First-principles data

the Ge2SbAuTe5 (11-20) surface [P3m1, #156] (slab thickness = 8.5 Å) was studied in LDA (remark: doubtful: it includes the strain energy of another functional's geometry), where its surface energy equals 0.51 J/m².
A nanosheet of MoCrAs2I2 was studied in optB88-vdW (remark: doubtful: the cells may differ in a second way, such as a distortion that only some of them made, so their differences needn't come from the stated change), where its density of states within about 0.4 eV of the Fermi level equals 0.452 states/eV per atom, its spin polarisation near the Fermi level equals 2.81 % and its largest spin moment on one atom equals 2.812 μB.
The (11-20) surface of InGaAlP3 [P3m1] (4.0 Å film) was studied in PBE, where its electron affinity equals 3.54 eV.
A vanadium-for-Ti substitution (3-fold site) in AlTi3C2 [P63/mmc, #194] (on 1 of 24 sublattice sites) was studied in r²SCAN+rVV10, where its density of states within about 0.4 eV of the Fermi level equals 0.297 states/eV per atom.